First-principles data

Crystal & System & Theory & Remark & Result \\
\hline
low-cristobalite SiO₂(101) with 4.9 single silanol groups per square nanometre & reaction O-InMe2* + H2O → O-InMe(OH)* + CH4 (co-reactant's ligand exchange; following O-H* + InMe3 → O-InMe2* + CH4; the grafted In is bonded to one O and one OH of the surface), in-plane supercell area 1.63 nm² & transition-state theory on r²SCAN+rVV10 & this method missed its lab check on barriers & log10 of the rate of crossing the barrier in s⁻¹ (from the gas at 1 Torr, per free site, 100 °C) -1.3; log10 of the rate of crossing the barrier in s⁻¹ (from the gas at 1 Torr, per free site, 200 °C) -0.6; log10 of the rate of crossing the barrier in s⁻¹ (from the gas at 1 Torr, per free site, 300 °C) -0.1; log10 of the rate of crossing the barrier in s⁻¹ (from the gas at 1 Torr, per free site, 400 °C) 0.2; log10 of the rate constant of crossing the barrier in s⁻¹ (from the adsorbed state, 100 °C) 0.0; log10 of the rate constant of crossing the barrier in s⁻¹ (from the adsorbed state, 200 °C) 2.9 \\
H-terminated Si(110) & reaction GeH3SiH3(g) + H* → SiH3* + GeH4(g) (exchange with a surface group; the molecule's Si atom gives one of its own H atoms to the leaving group, and takes the surface's) at a surface Si atom, A_cell = 1.25 nm² & transition-state theory on HSE06-D3(BJ)//r²SCAN+rVV10 with a CCSD(T) cluster correction & not checked against measurements & log10 of the rate of crossing the barrier in s⁻¹ (from the gas at 1 Torr, per free site, 400 °C) -11.2; log10 of the rate of crossing the barrier in s⁻¹ (from the gas at 1 Torr, per free site, 600 °C) -7.9; log10 of the rate of crossing the barrier in s⁻¹ (from the gas at 1 Torr, per free site, 800 °C) -5.9; log10 of the rate of crossing the barrier in s⁻¹ (from the gas at 1 Torr, per free site, 1000 °C) -4.4; log10 of the rate constant of crossing the barrier in s⁻¹ (from the adsorbed state, 400 °C) -3.1; log10 of the rate constant of crossing the barrier in s⁻¹ (from the adsorbed state, 600 °C) 0.5 \\